Calculated properties

Task: estimate the r²SCAN result for BN (F-43m) (in tension along [110], other stresses relaxed).
Answer: distance between the B-N neighbours that the load stretches most (at 0% tensile strain) 1.563 Å, distance between the B-N neighbours that the load stretches most (at 1% tensile strain) 1.572 Å, distance between the B-N neighbours that the load stretches most (at 2.5% tensile strain) 1.587 Å, distance between the B-N neighbours that the load stretches most (at 5% tensile strain) 1.612 Å, distance between the B-N neighbours that the load stretches most (at 7.5% tensile strain) 1.638 Å and distance between the B-N neighbours that the load stretches most (at 10% tensile strain) 1.666 Å